Calculated properties

Formula; System; Theory; Remark; Result
α-quartz SiO2(0001) slab terminated with 9.7 fluorine atoms per nm²; etch step (*O)2SiF2 + HF(g) + NH3(g) → (*O)SiF3 + *OH + NH3(g) (HF breaking the Si-O back bond, with NH3 as the proton's relay), 1.44 nm² surface cell; HSE06-D3(BJ)//r2SCAN+rVV10 with a ωB97M-V cluster correction; "r2SCAN+rVV10 missed its lab check on barriers; a barrierless path may exist; a better way to the gas may need less; a higher saddle may lie on the way; the saddle covers only a later part of the step"; overall Ea (max. rise from any state to a later one, incl. desorption) 0.77 eV
otherwise H-covered Si(001)-2×1; "reaction GeH3* + H* → GeH2* + H2(g) (elimination from an adsorbed fragment; the group's H leaves with the other site's H) at the two atoms of one dimer (Ge-GeH3 and Ge-H), 2.36 nm² cell"; rev-vdW-DF2//r2SCAN+rVV10; "not checked against measurements; the path ends above the lowest product, and the step's own rise may be far lower; the path's product lies well above the lowest"; effective energy barrier including the desorption step (largest climb from any state to any later state) 1.79 eV
outward diffusion of O at the Sc-terminated ScSi(010) surface; axes c < a < b, the most weakly bound atom of an adsorbed layer of 5.2 O atoms/nm² (3 per cell), with the others left on the surface, from its most stable site up to 2.15 Å deep to that on the surface; RPBE on rescaled rev-vdW-DF2 geometries; not checked against measurements; overall energy barrier without zero-point correction 0.63 eV